{"compound": "monoclinic hafnium oxide", "system": "ruthenium incorporated on the hafnium sublattice (RuHf), charge -3, spin 1/2, about C1 symmetry, nucleus: O with 3 Hf at 2.04 to 2.13 Å, 3.14 Å from the atom with the most spin", "method": "HSE", "remark": "this charge is never the stable one; the sign means little, as η is near 1", "nuclear quadrupole coupling constant of ¹⁷O [MHz]": 0.72, "η": 0.99}